Simulation summary

| formula | system | method | remark | result |
|---|---|---|---|---|
| reaction Al(dmap)* → Al* + dmap* on Al-terminated NiAl(100) | dmap: 1-dimethylamino-2-propoxide | r²SCAN+rVV10//rev-vdW-DF2 | the same calculation in rev-vdW-DF2 missed its lab check; DFT didn't follow the whole path | forward activation barrier from the adsorbed reactant 1.31 eV |
| reaction Ir(C2H4)2(acac)* → Ir(C2H4)(acac)* + C2H4* on Ir(211) precovered with 5.5 H per nm² | 1.82 nm² cell, acac: acetylacetonate | optB88-vdW//rev-vdW-DF2 | the same calculation in rev-vdW-DF2 missed its lab check on clean surfaces' barriers; DFT didn't follow the whole path | forward activation barrier from the adsorbed reactant 0.18 eV; apparent activation energy relative to the gas-phase reactant -1.80 eV |
| bond-breaking step HCOOH* → CHOH* + oxygen adatom on ruthenium (0001) with a preadsorbed CH2CHCHCH2 density of 2.0 nm⁻² | 1.02 nm² surface supercell | RPBE//rev-vdW-DF2 | - | forward activation barrier from the adsorbed reactant 1.00 eV; change in transition-state energy from the clean surface, with both energies relative to the gas 0.23 eV |
| surface step Al(acac)(CH3)* → Al(CH3)* + acac* on Ni2Al3(10-11), Al-terminated slab | acac: acetylacetonate | r²SCAN+rVV10//rev-vdW-DF2 | the same calculation in rev-vdW-DF2 missed its lab check; the barrier may be too low, as DFT didn't follow the whole path; DFT didn't follow the whole path | forward activation barrier from the adsorbed reactant 1.11 eV |